W<sub>2</sub>Ta<sub>2</sub>HfC<sub>5</sub> (Imm2) (-1.2% uniaxial deformation along [010]) was studied in SevenNet-l3i5 (machine-learned potential), where its strain energy per atom equals 2.679 meV per atom and its uniaxial normal stress (compression negative) equals -6.521 GPa.
Cd<sub>2</sub>SSe (P3m1) (biaxially strained by -0.5% in the (0001) plane) was studied in PET-OMat-S+D3(BJ) (machine-learned potential), where its strain energy per atom equals 0.352 meV per atom and its mean in-plane stress σ<sub>∥</sub> (positive = tensile) equals -0.430 GPa.
Within GFN1-xTB (tight binding), Ti<sub>2</sub>CN (Cmmm) (shear strain of +1.2% between the [001] and [100] directions) is found to have a strain energy per atom of 0.560 meV per atom and a shear stress of 1.581 GPa.
Within rigid-ion Morse (force field), Sn<sub>2</sub>ZnMgO<sub>6</sub> (R3) (biaxially strained by -0.75% in the (0001) plane) is found to have a strain energy per atom of 1.391 meV per atom and a mean in-plane stress σ<sub>∥</sub> (positive = tensile) of -2.644 GPa.
Cd<sub>2</sub>STe (P-4m2) (biaxially strained by +1.5% in the (110) plane) was studied in DFT-LDA, where its strain energy per atom equals 1.560 meV per atom and its mean in-plane stress σ<sub>∥</sub> (positive = tensile) equals 0.593 GPa.
Within MACE-MPA-0 (machine-learned potential), AlGaSc<sub>2</sub>O<sub>6</sub> (R3) (biaxially strained by -3% in the (0001) plane) is found to have a strain energy per atom of 24.70 meV per atom and a mean in-plane stress σ<sub>∥</sub> (positive = tensile) of -12.76 GPa.
Within PET-OMat-S+D3(BJ) (machine-learned potential), ZrHfO<sub>4</sub> (P-4m2) (biaxially strained by +4.5% in the (001) plane) is found to have a strain energy per atom of 73.79 meV per atom and a mean in-plane stress σ<sub>∥</sub> (positive = tensile) of 21.78 GPa.
HfSiC<sub>2</sub> (P3m1) (biaxially strained by -0.5% in the (11-20) plane) was studied in DFT (PBE), where its strain energy per atom equals 0.712 meV per atom and its mean in-plane stress σ<sub>∥</sub> (positive = tensile) equals -1.714 GPa.
AlScYN<sub>3</sub> (P3m1) (+0.8% uniaxial deformation along [1-100]) was studied in PET-OMat-S+D3(BJ) (machine-learned potential), where its strain energy per atom equals 0.590 meV per atom and its uniaxial normal stress (compression negative) equals 2.116 GPa.
SeS<sub>2</sub> (C2) (biaxially strained by +2% in the (010) plane, cell otherwise fixed) was studied in r²SCAN+rVV10, where its strain energy per atom equals 4.848 meV per atom and its mean in-plane stress σ<sub>∥</sub> (positive = tensile) equals 1.477 GPa.
Within DFT (PBE), GeO<sub>2</sub> (C2/c) (biaxially strained by +0.8% in the (001) plane) is found to have a strain energy per atom of 0.187 meV per atom and a mean in-plane stress σ<sub>∥</sub> (positive = tensile) of 0.542 GPa.
InNi<sub>2</sub>ZrCd (Cmmm) (+1% uniaxial deformation along [001]) was studied in MACE-MPA-0 (machine-learned potential) (remark: doubtful: it relaxed to a cell whose proportions differ from the given one's by over 8%), where its strain energy per atom equals 0.240 meV per atom and its uniaxial normal stress (compression negative) equals 0.396 GPa.